DFT results

According to HSE06, GaAl5P5Sb (P3m1) has a calculated band gap of 0.53 eV.
At the PBEsol+DMFT level, Nb₂AlTiO₈ (C222) shows a calculated band gap of 0.00 eV.
According to r2SCAN+SOC, In₃BN₂P₂ (P4̄m2) (+1.5% biaxial strain parallel to (001)) has a volume of 17.0 Å³ per atom.
At the DSH level, Mg₃BN₃ (P6₃/m) (at p = 12 GPa) shows a calculated smallest direct gap of 4.684 eV.
According to LDA, In₂LuLa₅N₂ (I4/mmm) has a density of states within about 0.2 eV of the Fermi level of 0.540 states/eV per atom.
According to r2SCAN+D3(BJ), TiSSe (P3m1) has a formation energy of -1.44 eV per atom.
According to r2SCAN, NbN (I4₁md) (-1.2% biaxial strain parallel to (001)) has a strain normal to the (001) plane of 0.557 %.
According to r2SCAN, PbCdO₃ (R3̄) has a density of 8.721 g/cm³, a mean distance to the nearest neighbour of 2.167 Å, a lattice constant a of 5.679 Å, a lattice constant c of 15.04 Å and a mean distance from the Cd site to its 6 nearest neighbours of 2.336 Å.